Crystal	Method	Remark	Result
R-3m B6As(01-12) on Pm-3m PbTiO3(110)	r2SCAN+rVV10	-	work of separation 3.00 J m⁻²; minimum interfacial distance 1.43 angstrom; potential step due to the interface dipole 1.04 eV
ScGa/4H-SiC(0001) contact	r2SCAN with HSE06 band edges	this method failed its lab check	n-type Schottky barrier height 1.38 eV; p-type Schottky barrier height 1.76 eV